First-principles data

According to DFT (r2SCAN), Ag4OF in P2/m has a g(EF) of 0.21 per eV per atom.
At the DFT (r2SCAN) level, Mg2AlPaS6 in R3 shows a hole effective mass in the ab plane of 1.9 m₀ and a hole effective mass along the c axis of 1.6 m₀.